{"formula": "monoclinic ordered In0.5Ga0.5AsO4", "sg": "#5", "xc": "LDA", "ε∞ (isotropic average)": 3.058, "static refractive index n(0) averaged over directions": 1.749}
{"formula": "SrCuP", "sg": "F-43m", "xc": "r2SCAN", "calculated E_gap [eV]": 0.62}